DFT results

r²SCAN-D4//ωB97X-D3(BJ) gives the gas-phase dissociative electron attachment e⁻ + SiMeBr2 → SiMeBr + Br⁻ (remark: not checked against measurements) a thermochemical threshold energy at 0 K of -0.33 eV.
ωB97M-V//ωB97X-D3(BJ) gives the gas-phase ion-pair formation e⁻ + Co(SiH3)(CO)3 → Co(SiH3)(CO)2⁻ + CO⁺ + e⁻ (remark: not checked against measurements; the double hybrid and the other functionals disagree) a thermochemical threshold energy at 0 K of 13.60 eV.
r²SCAN-D4//ωB97X-D3(BJ) gives the reaction C₂F₅CH₂OH(g) + e⁻ → CF₃CFCH₂OH⁻(g) + F(g) (parent molecule: 2,2,3,3,3-pentafluoro-1-propanol) (remark: not checked against measurements) a thermochemical threshold energy at 0 K of 3.20 eV.
B2GP-PLYP-D3(BJ)//ωB97X-D3(BJ) predicts that the gas-phase dissociative ionization e⁻ + GeEtCl2 → GeCl2 + C2H5⁺ + 2 e⁻ (remark: not checked against measurements) has a thermochemical threshold energy at 0 K of 9.26 eV.